Computed values

Calculations on the (001) surface of rock-salt HfN (space group Fm-3m) (4.5 Å film) with PBEsol yield a surface energy of 1.77 J/m².